{"compound": "HfO2: the (−111) surface of monoclinic HfO2 with 1 O and 4 H added, structure 60bcd6", "method": "PBEsol", "energy relative to the starting structure [eV]": -1.72}
{"compound": "Si: the Si(001) surface with 1 Cl, 1 F and 2 H added, structure 809bd2", "method": "PBEsol", "energy relative to the starting structure [eV]": -2.58}
{"compound": "SiC: 4H-SiC with 3 O added, structure af42e9", "method": "PBEsol", "energy relative to the starting structure [eV]": 1.09}
{"compound": "MgO: MgO with 2 B and 1 H added, and 3 Mg removed, in charge state −2, structure ce5ae3", "method": "PBEsol", "energy relative to the starting structure [eV]": -3.52}
{"compound": "InP: InP with 1 Si and 2 H added, and 2 In removed, structure 3bca13", "method": "r2SCAN meta-GGA", "energy relative to the starting structure [eV]": -0.30}
{"compound": "Al2O3: α-Al2O3 with 1 C and 1 H added, and 1 Al and 2 O removed, in charge state +2, structure b57cae", "method": "PBEsol", "energy relative to the starting structure [eV]": -0.21}
{"compound": "GaN: GaN with 1 C and 1 Mg added, and 2 Ga and 1 N removed, in charge state −2, structure 13ad77", "method": "PBEsol", "energy relative to the starting structure [eV]": -0.36}
{"compound": "Ge: the Ge(001) surface with 3 O and 2 H added, structure d43bf1", "method": "PBEsol", "energy relative to the starting structure [eV]": 1.13}